## LiNiF3 [R3c, rhombohedral]
PBE+U results
electronic part of the relative permittivity (εel): 2.38
lowest zone-center optical phonon frequency: 142 1/cm
ω_max(Γ) with LO–TO splitting: 554 1/cm

## Nb3Re2RuGe3 [Ima2, orthorhombic]
r2SCAN results
computed band gap: 0.00 eV

## Cr2F5 [Cmmm, orthorhombic]
PBE results
computed minimum direct band gap: 1.09 eV

## CdMn6O8 [Fm-3m, cubic]
r2SCAN results
magnetic moment: 0.62 μB/atom

## MnCrTe2 [P-3m1, trigonal]
PBE results
magnetic moment: 0.22 μB/atom

## Cu2PdCl4 [P1, triclinic], non-spin-polarized
HSEsol results
heat of formation: -0.63 eV atom⁻¹

## Co2TeO6 [P312, trigonal]
r²SCAN+U results
magnetic moment: 0.00 μB/atom

## K3Mg2F7 [I4/mmm, tetragonal]
r²SCAN0 results
heat of formation: -3.54 eV atom⁻¹